First-principles data

crystal & symmetry & theory & cell volume per atom [Å^3/atom] \\
\hline
Co₈Fe₄SiGe₃ & Pm-3m & PET-OMat-S (machine-learned potential) & 11.6 \\
LaAgO₂ & R-3m & SevenNet-0 (machine-learned potential) & 19.8 \\